{"compound": "Zr2RuFeSe2", "space_group": "R3m", "system": "(11-20) face, film thickness 8.4 Å", "method": "PET-OMat-S (machine-learned potential)", "surface energy [J/m2]": 1.07}
{"compound": "KScO2", "space_group": "R-3m", "system": "(11-20) face, film thickness 8.0 Å", "method": "DFT (LDA)", "surface energy [J/m2]": 1.35}
{"compound": "GaAlN2", "space_group": "P3m1", "system": "(11-20) face, film thickness 7.9 Å", "method": "PET-OMAD-S (machine-learned potential)", "surface energy [J/m2]": 2.08}
{"compound": "SrPd2As2", "space_group": "I4/mmm", "system": "(100) face, film thickness 8.7 Å", "method": "DFT (LDA)", "remark": "doubtful: it includes the strain energy of another functional's geometry", "surface energy [J/m2]": 0.97}
{"compound": "TaZrCu", "space_group": "I4mm", "system": "(100) surface, 4.3 Å film", "method": "DFT-PBE", "remark": "doubtful: it includes the strain energy of another functional's geometry", "surface energy [J/m2]": 2.24}
{"compound": "HfTiSi2", "space_group": "P21/m", "system": "(010) surface, 9.2 Å film", "method": "DFT-PBEsol", "surface energy [J/m2]": 2.11}
{"compound": "GeSi2C2Sn", "space_group": "P3m1", "system": "(11-20) face, film thickness 6.9 Å", "method": "PET-OMat-S (machine-learned potential)", "surface energy [J/m2]": 0.86}
{"compound": "RuVO4", "space_group": "Cmmm", "system": "(100) face, film thickness 6.5 Å", "method": "DFT-PBE", "remark": "doubtful: it includes the strain energy of another functional's geometry", "surface energy [J/m2]": 0.88}
{"compound": "In2AsSb", "space_group": "R-3m", "system": "(11-20) face, film thickness 8.3 Å", "method": "DFT (LDA)", "remark": "doubtful: it includes the strain energy of another functional's geometry", "surface energy [J/m2]": 0.63}
{"compound": "CoCu", "space_group": "C2/m", "system": "(100) face, film thickness 16.5 Å", "method": "DFT-PBE", "surface energy [J/m2]": 1.52}
{"compound": "Ga3AsSb2", "space_group": "Imm2", "system": "(010) face, film thickness 19.3 Å", "method": "DFT-PBE", "surface energy [J/m2]": 0.45}
{"compound": "Ni2B", "space_group": "I4/mcm", "system": "(101) surface, 4.8 Å film", "method": "SevenNet-0 (machine-learned potential)", "surface energy [J/m2]": 2.02}